Simulation summary

Co2AlSi2 (space group P-3m1), (11-20) surface, 7.8 Å film by revPBE → near-Fermi-level density of states (DOS, window half-width ≈ 0.2 eV) 0.550 states/eV per atom
Zr2TiN3 (space group I4/mmm), (110) surface, 6.8 Å film by DFT (PBE) → near-Fermi-level density of states (DOS, window half-width ≈ 0.2 eV) 0.397 states/eV per atom
TiPdSi2 (space group P21/m) by r2SCAN+rVV10 → near-Fermi-level density of states (DOS, window half-width ≈ 0.2 eV) 0.292 states/eV per atom
tetragonal AuTl2(101) surface (space group I4/mcm), 9.1 Å slab by optB88-vdW (remark: doubtful) → near-Fermi-level density of states (DOS, window half-width ≈ 0.2 eV) 0.451 states/eV per atom
tetragonal Zr2Si (dizirconium silicide) (space group I4/mcm), (101)-oriented surface, 6.2 Å slab by RPBE → near-Fermi-level density of states (DOS, window half-width ≈ 0.2 eV) 1.001 states/eV per atom
Al3Zn (space group Pm-3m) by DFT-LDA → near-Fermi-level density of states (DOS, window half-width ≈ 0.2 eV) 0.375 states/eV per atom, Fermi-surface average of vF 14.43 10⁵ m/s
orthorhombic WMo(100) surface (space group Cmmm), 9.4 Å slab by DFT (PBE) (remark: doubtful) → near-Fermi-level density of states (DOS, window half-width ≈ 0.2 eV) 1.002 states/eV per atom
ω-titanium by DFT (r2SCAN) → near-Fermi-level density of states (DOS, window half-width ≈ 0.2 eV) 0.794 states/eV per atom, Fermi-surface average of vF 2.185 10⁵ m/s
HfTe2 (space group P-3m1) by PBE+D3(BJ) → near-Fermi-level density of states (DOS, window half-width ≈ 0.2 eV) 0.295 states/eV per atom, Fermi-surface average of vF 5.130 10⁵ m/s
hexagonal HfMoN2 (space group P-6m2) by DFT (PBE) → near-Fermi-level density of states (DOS, window half-width ≈ 0.2 eV) 0.444 states/eV per atom, Fermi-surface average of vF 4.426 10⁵ m/s
1T-platinum diselenide, nanosheet, 4 ML by DFT-LDA (remark: doubtful) → near-Fermi-level density of states (DOS, window half-width ≈ 0.2 eV) 0.193 states/eV per atom
tetragonal FeCu3 (space group P4/mmm) by DFT-LDA → near-Fermi-level density of states (DOS, window half-width ≈ 0.2 eV) 0.635 states/eV per atom, Fermi-surface average of vF 4.279 10⁵ m/s, spin polarization around the Fermi energy -48.58 %, largest on-site spin moment 2.432 μ_B
Fe4Ni, (001)-oriented slab, around 7 Å in thickness by DFT (PBE) → near-Fermi-level density of states (DOS, window half-width ≈ 0.2 eV) 1.311 states/eV per atom, spin polarization around the Fermi energy -74.10 %, largest on-site spin moment 2.873 μ_B
hexagonal BiPd(11-20) surface (space group P6_3/mmc), 10.7 Å slab by DFT (PBEsol) (remark: doubtful) → near-Fermi-level density of states (DOS, window half-width ≈ 0.2 eV) 0.544 states/eV per atom
rutile iridium oxide(001) surface, 4.7 Å slab by DFT (PBEsol) → near-Fermi-level density of states (DOS, window half-width ≈ 0.2 eV) 1.040 states/eV per atom
monoclinic ZrTiGe2Si2(100) surface (space group C2), 8.7 Å slab by DFT (PBEsol) → near-Fermi-level density of states (DOS, window half-width ≈ 0.2 eV) 0.458 states/eV per atom